[DFT (r2SCAN)] CdB₂PbO₆ (#148), -1.2% biaxial strain in the (10-10) plane: cell volume per atom = 11 Å³ per atom
[hybrid DFT (HSE06)] MnNiPtAl intermetallic (#216): calculated bandgap = 0.0 eV
[SevenNet-l3i5 (machine-learned potential)] TaCo2Cu (P4/mmm): cell volume per atom = 12 Å³ per atom
[DFT (r2SCAN)] Hg4MgSeTe4 (R3m): lowest optical phonon frequency at Γ (imaginary shown as negative) = 15.34 cm^-1
[PBE0] BaCa2S3 (P-3m1): calculated bandgap = 3.7 eV
[DFT-LDA] scandium sulfide Sc₂S₃ (#12): cell volume per atom = 20 Å³ per atom
[GW (G0W0@HSE06)] gold gallium sulfide AuGaS₂ (#122): calculated bandgap = 1.1 eV
[DFT (PBEsol)] Sb3GaN4 (P3m1): density of states within about 0.2 eV of the Fermi energy = 0.325 states/eV per atom
[hybrid DFT (HSE06)] HfCu₄Zn intermetallic (#216): heat of formation = -0.1 eV/atom
[DFT (PBEsol)] WC (Cmcm), on the lattice of WB: calculated bandgap = 0.0 eV; vs expt.: unstrained WC (P-6m2): band gap 0 eV (a metal, no gap)
[DFT (PBEsol)] InGaAlAs3 (P3m1): lowest optical phonon frequency at Γ (imaginary shown as negative) = 43.58 cm^-1, directionally averaged lattice thermal conductivity κL at 300 K = 17.30 W/(m K), lattice thermal conductivity perpendicular to the c axis at 300 K = 19.00 W/(m K), lattice thermal conductivity κL along c at 300 K = 13.87 W/(m K), orientation-averaged phonon thermal conductivity at 300 K for isotopically pure material = 17.39 W/(m K)
[DFT (r2SCAN)] LaSc3 (P-6m2): cell volume per atom = 28 Å³ per atom
[DFT (PBEsol)] BeNbOsGa intermetallic (#216): isotropic shear modulus μ (Hill approximation) = 36.54 GPa, E_VRH = 103.7 GPa, C11 = 221.5 GPa, C12 = 211.8 GPa, C44 = 99.60 GPa
[rev-vdW-DF2] copper telluride Cu₂Te (#12): density of states within about 0.2 eV of the Fermi energy = 0.255 states/eV per atom
[PET-OMat-S (machine-learned potential)] Mn₈B₃C (#89): bulk modulus K = 238 GPa
[DFT (r2SCAN)] Li₅AgSb₂O₈ (#81): heat of formation = -1.6 eV/atom
[MACE-MPA-0 (machine-learned potential)] scandium silver gallium sulfide ScAg₂GaS₄ (#82): lowest optical phonon frequency at Γ (imaginary shown as negative) = 38.78 cm^-1
[hybrid DFT (HSE06)] Mg₅SSe₄ (#139), +0.75% biaxial strain in the (001) plane: calculated bandgap = 2.8 eV
[AM05] Ag₅BrI₄ (#139): calculated bandgap = 0.7 eV
[DFT (r2SCAN)] Li4BaSb2 (R-3m): cell volume per atom = 25 Å³ per atom
[DFT (PBEsol)] hafnium zirconium boride HfZrB₂ (#123): density of states within about 0.2 eV of the Fermi energy = 0.562 states/eV per atom, average band velocity magnitude at EF = 6.542 10⁵ m/s
[r2SCAN+SOC] copper indium nitride Cu₆In₂N (#225) (remark: doubtful): density of states within about 0.2 eV of the Fermi energy = 0.466 states/eV per atom
[DFT (r2SCAN)] La₂PTe (#166): basal-plane ρλ = 20.06 10⁻¹⁶ Ω m², c-axis resistivity–mean free path product = 37.87 10⁻¹⁶ Ω m²
[SCAN] calcium magnesium antimonide CaMgSb (#139): density of states within about 0.2 eV of the Fermi energy = 0.211 states/eV per atom